First-principles data

1. CoNiInSb in P21, (100) surface, 14.6 Å film: HSE06 hybrid DFT WF 4.44 eV
2. PtRuTa2 in I4/mmm, #139, (100) slab, 8.1 Å thick layer: MS0 WF 4.58 eV
3. Y3CBi in P63/mmc, (10-10) surface, 17.5 Å film: r2SCAN+SOC WF 3.45 eV
4. Y2MgSe3, (001) film, ~9 Å thick, indexed on the ordered crystal's axes: r2SCAN meta-GGA WF 2.13 eV